Within PET-MAD-S 1.6 (machine-learned potential), tetragonal MoTa<sub>2</sub>O<sub>6</sub> [P4<sub>2</sub>/mnm] is found to have a mean atomic volume of 12 A^3/atom. Within r²SCAN+SOC, the N<sub>i</sub><sup>0</sup> defect in hexagonal Ag<sub>2</sub>Mg<sub>3</sub>Sr [P6/mmm] (simulation box of 36 atoms) is found to have a near-Fermi-level density of states (DOS, window half-width ≈ 0.4 eV) of 0.451 states/eV per atom. monoclinic NiIrY<sub>2</sub> [P2<sub>1</sub>/m] was studied in r2SCAN, where its mean atomic volume equals 21 A^3/atom. Within r2SCAN, a (11-20)-oriented rhombohedral InAu<sub>4</sub>Sc<sub>2</sub>Mg surface [R-3m] (4.7 Å slab) is found to have a surface energy per unit area of 1.0 J/m2. Within HSE06, Si substituting for N (site 1 of 3) in InAl5N3P3 [P3m1] (1 in 12) is found to have a substitution energy E<sub>sub</sub> of 4.0 eV. A two-dimensional structure of triclinic NbSeSI<sub>2</sub> [P-1] (number of layers: 1) was studied in r²SCAN+D3(BJ) (remark: doubtful), where its orientationally averaged effective hole mass (harmonic average) equals 1.572 m0. ZrGaAl2 [I4/mmm] was studied in r2SCAN, where its near-Fermi-level density of states (DOS, window half-width ≈ 0.4 eV) equals 0.304 states/eV per atom. Within HSE12s, a (10-10)-oriented hexagonal ordered Sn<sub>0.5</sub>Ge<sub>0.5</sub> surface [P6<sub>3</sub>mc] (7.5-Å-thick slab passivated with hydrogen) (remark: doubtful: this k-mesh is coarse for a metal) is found to have a VBM depth below vacuum of 4.9 eV. The Al<sub>i</sub><sup>0</sup> defect in tetragonal Al<sub>2</sub>Ga<sub>5</sub>InN<sub>8</sub> [P-4m2] (32-atom supercell, referenced to the pure elements) was studied in r²SCAN+D4, where its defect formation enthalpy ΔH<sub>f</sub> equals 6.1 eV. Within LAK, the Cd<sub>Mg</sub> defect in chalcopyrite magnesium silicon phosphide (site fraction 1/16) is found to have a calculated largest energy gap near the Fermi level of 1.987 eV and a calculated energy gap between occupied and unoccupied states of 1.987 eV. In the lab, undoped MgSiP2 (chalcopyrite, I-42d) shows a band gap of 2.03 eV (298 K, pseudodirect, E perpendicular to c, photoconductivity). a (001)-oriented monoclinic HgTl<sub>2</sub>Br<sub>4</sub> surface [C2/m] (14.8 Å slab) was studied in r2SCAN, where its E<sub>vac</sub> − E<sub>CBM</sub> equals 3.6 eV. Within r2SCAN, the Pb<sub>Sn</sub> defect in rhombohedral SnZnIrSr [R3m] (site fraction 1/8) is found to have a lattice parameter a of 4.445 Å, a lattice parameter c of 16.97 Å, an average distance from the dopant site to its 6 nearest neighbors of 2.860 Å and a volume change per atom of 0.226 %. tetragonal RhFeTa<sub>4</sub> [P4/mcc] was studied in SevenNet-0 (machine-learned potential) (remark: without LO-TO splitting), where its highest optical phonon frequency at Γ equals 233 cm⁻¹. Within r²SCAN+rVV10, the Te<sub>B</sub> defect in AlB2-type vanadium diboride (6.25% Te substitution) is found to have a near-Fermi-level density of states (DOS, window half-width ≈ 0.4 eV) of 0.542 states/eV per atom. rhombohedral RuFrF<sub>6</sub> [R-3m] was studied in PBEsol, where its formation energy from the elements equals -2.1 eV/atom. Within r2SCAN, the Cd<sub>Mg</sub> defect in tetragonal Rh<sub>3</sub>Mn<sub>2</sub>Mg [P4/mmm] (site fraction 1/4) is found to have a lattice parameter a of 3.040 Å, a lattice parameter c of 9.268 Å, an average distance from the dopant site to its 14 nearest neighbors of 2.884 Å and a volume change per atom of 1.084 %.